monolayer MoTe₂ with an adsorbed Al_5 cluster, lowest-energy structure found, unreacted with the surface / rev-vdW-DF2 (remark: the same calculation in r2SCAN+rVV10 missed its lab check) / island binding energy per atom with respect to well-separated adatoms (> 0 if bound): 0.73 eV / E_(N−1) + E1 − EN (adsorbed clusters and isolated adatom): 0.87 eV / per-atom energy with the bulk metal as zero: 1.29 eV / Eb = (E_slab + n E_atom − E_cluster/slab)/n: 2.06 eV / fragmentation energy into adsorbed clusters of 3 and 2 atoms: 1.92 eV
interstitial H in amorphous In-Hf oxide (In:Hf = 5:1), 155-atom sample no. 5, Fermi level at the conduction band minimum, against ½H2 / HISS (remark: a learned potential made the glass; not checked against measurements) / minimum formation energy among the sites for charge +1: -0.78 eV / ΔEf(q = -1) at the lowest-energy site, with q = -1 limited to the hydride: 0.23 eV / E_form at the most stable site (OH beside 2 trapped e⁻, q = -1): -0.08 eV
a free-standing (011) film of 8 cation layers cut from polar orthorhombic (Pca21) ZrO2, polar axis c, with 1 × (NH2⁻ added on the positive face and H⁺ added on the negative face) per 38 Å² cell / PBEsol on r²SCAN+rVV10 geometries (remark: not checked against measurements; the bare film is only metastable) / NH₃ uptake energy of the bare film, normalised to the number of charge pairs placed on its faces (negative if favourable): -1.808 eV
Ti₂N [P4₂/mnm, no. 136], Ir hopping between interstitial positions / r2SCAN (remark: not checked against measurements; a lower, disordered structure isn't counted) / activation energy for migration in the [001] direction: 0.55 eV / migration energy for three-dimensional diffusion: 2.15 eV / highest saddle-point energy along the Ir diffusion path relative to bulk Ir: 4.45 eV
C DB backed by three Si atoms near the interface of SiO₂ with the polar faces of 4H-SiC, interface model 2, 0.8 Å into the 4H-SiC from interface 2, the C face, (000-1), of 4H-SiC against SiO2, total charge 0, reaction: C• + H2 → C-H + H / RPBE (remark: one path at one site in one model; the start is hardly a minimum; no saddle lies above both ends; the same calculation in HSE06 missed its lab check) / activation energy of the forward reaction: 0.00 eV
the aqueous cleavage of the Si-H bond of Si(OH)3-H by acid hydrolysis with H3O⁺, 3 further explicit waters, etchant at 1 mol/L, associative path / ωB97M-V/SMD//B3LYP-D4 (remark: this method missed its lab check; a structure keeps a stray imaginary mode; probably too high, as the hydronium must stay beside the bond) / electronic energy of the hydrogen-transfer transition state (TS2) referenced to the infinitely separated reactants: 2.4 kJ/mol / E_elec(PC) rel. to isolated reactants: -89.1 kJ/mol
unsupported (001) nanosheet comprising 6 cationic layers of orthorhombic Pca21-Hf₀.₅Zr₀.₅O₂, polar c axis, alternate Hf and Zr layers, 1 × 2 in-plane cell, OH⁻/H⁺ passivation (2 of each, OH⁻ on the positive face, H⁺ on the negative face), 2 La-for-Hf substitution and 1 O vacancy per 53 Å² cell, dopants in the outermost cation plane at the positive face / r²SCAN+rVV10 (remark: this method missed its lab check; includes a lasting rearrangement of the host; includes a rearrangement of a face with the dopants in the middle) / ΔE_seg referenced to the film's central layers (negative if exothermic): -0.975 eV per La
the reaction O2* → 2 O* on Rh(211) precovered with 1.7 hfac per nm², 1.78 nm² cell, hfac: hexafluoroacetylacetonate / harmonic transition-state theory on RPBE//rev-vdW-DF2 (remark: the layer has a lower arrangement that the search missed; the search may have missed a lower arrangement of the layer; any barrier to entering the layer is left out) / log10 of the reactive sticking coefficient at 300 °C, neglecting site blocking by the layer: 0.0
aqueous conversion of [Cd(C2H7O7P2)(H2O)4]⁺ (octahedral, singlet, ligand bound by 1 alcohol OH and 1 phosphoryl O, protonated at coordinated alcohol O and phosphoryl O ×3) to [Cd(C2H7O7P2)(H2O)3]⁺ (octahedral, singlet, ligand bound by 1 alcohol OH and 2 phosphoryl O, protonated at coordinated alcohol O and phosphoryl O ×3), balanced by liquid water; ligand, in any protonation state: 1-hydroxyethane-1,1-diphosphonate / LC-ωPBE-D3(BJ)/SMD//B3LYP-D4 with no outer waters (remark: not checked against measurements) / standard ΔG at 25 °C: -5.9 kJ/mol
surface obtained by adding 4.6 O atoms per nm² to bare Cu(111), recoil ejection of CuO from the surface, kick along the outward normal to the group CuO as a whole with ligands that it shared with its neighbours, which has 9 Cu-Cu and 2 O-Cu bonds to the surface and whose Cu lies 1.10 Å below the highest atom, 0.66 nm² cell at 0 K / RPBE on r²SCAN geometries (remark: the same calculation in r2SCAN missed its lab check on differences between elements' cohesive energies) / rigid separation energy of neutral CuO from the surface (no atoms relaxed): 4.72 eV
SiH2(CH3)2 adsorbed on W(110) / detailed balance with unit sticking on rev-vdW-DF2 (remark: this method missed its lab check on binding energies) / log10 of the rate constant for desorption in s⁻¹ at 200 °C: -7.5 / log10 of the rate constant for desorption in s⁻¹ at 300 °C: -3.3 / log10 of the rate constant for desorption in s⁻¹ at 400 °C: -0.3
interstitial Ir atom in a-SiOₓ (x = 1.75), εF = Eg/2, referenced to the VBM / DD-PBE0 on r²SCAN geometries (remark: not checked against measurements; the glass is a bond-switching model; no lower charge was tried) / most stable charge state: 0.00 e
the aqueous cleavage of the Sn-O bond of Sn(OH)3-OGa(OH)2(H2O) (a cluster model of an oxide of In, Ga, Zn or Sn, such as IGZO or ITO) by HF, 3 further explicit waters, etchant at 1 mol/L, a path on which the metal first binds the new group / ωB97M-V/C-PCM//B3LYP-D4 (remark: this method missed its lab check; the change with temperature is unreliable; the metal has fewer neighbors than in many solids, so may react far more easily than its film; the metal may hold too few waters; ωB97M-V's barriers on metals are below measured ones; forms with a further bridge, which can be much lower, were left out) / log10 of the Eyring rate constant per bond (s⁻¹) at 80 °C and 1 M etchant: 3.9
hydroxylated monoclinic HfO2(-111), with 2.3 terminal OH, 2.3 bridging OH and 2.3 H2O per nm², reaction O-H* + HfCl4 → O-HfCl3* + HCl (first ligand exchange), 1.31 nm² cell / HSE06-D3(BJ)//r²SCAN+rVV10 (remark: r2SCAN+rVV10 missed its lab check on barriers; a higher saddle may lie on the way; other bonds change too; the path ends above the lowest product, and the step's own rise may be far lower; the products lie above the transition state; the saddle covers only part of the step; the saddle may be that of another motion) / effective barrier with desorption included (largest climb from any state to a later one along the reaction path): 2.03 eV
amorphous Si₃₆O₇₅H₆ cell representing SiO₂ with one OH per six silicon atoms, one NO molecule / transition-state theory on r²SCAN+rVV10 (remark: not checked against measurements; the glass is a bond-switching model; the search can miss sites where the gas takes an electron or reacts; uncertain by an order of magnitude or more; a real film may be far more permeable; in some cells the top is approximate, as no saddle converged, or what the saddle joins is unconfirmed) / log10 of the permeation coefficient in mol/(m·s·Pa) (low-pressure limit, 25 °C, median of 5 cells): -24.0 / log10 of the permeation coefficient in mol/(m·s·Pa) (low-pressure limit, 200 °C, median of 5 cells): -20.8 / log10 of the permeation coefficient in mol/(m·s·Pa) (low-pressure limit, 400 °C, median of 5 cells): -19.0
gaseous ZrCl2(NH2)2, name: diamidodichlorozirconium / G0W0@ωB97X-D3(BJ)//ωB97X-D3(BJ) (remark: not checked against measurements) / IE of occupied level 1, numbered from the top with degenerate levels merged: 10.1 eV / IE of occupied level 2, numbered from the top with degenerate levels merged: 10.5 eV / IE of occupied level 3, numbered from the top with degenerate levels merged: 11.6 eV / IE of occupied level 4, numbered from the top with degenerate levels merged: 11.9 eV / IE of occupied level 5, numbered from the top with degenerate levels merged: 12.6 eV / IE of occupied level 6, numbered from the top with degenerate levels merged: 13.6 eV